DFT results

| formula | symmetry | case | method | remark | result |
|---|---|---|---|---|---|
| MnCoNi2 | I4/mmm | - | hybrid DFT (HSE06) | doubtful: it includes the strain energy of another functional's geometry | formation energy from the elements -0.07 eV/atom |
| ZrSe₂I₂ | P1̄, No. 2 | - | BEEF-vdW | - | average volume per atom 35.8 Å3/atom |
| Hf₂VS₄Se₂ | P3̄m1, No. 164 | neutral missing vanadium atom, 36-atom cell | r2SCAN+D3(BJ) | - | N(E) within ~0.4 eV of E_F 0.254 states/eV per atom; spin polarisation near the Fermi level -46.03 %; M_tot per cell 0.251 μ_B; maximum local spin moment 0.961 μ_B |
| TaCu₂ | P6/mmm, No. 191 | Zr substituting for Ta, 1 in 12 | r2SCAN+SOC | - | N(E) within ~0.4 eV of E_F 0.302 states/eV per atom |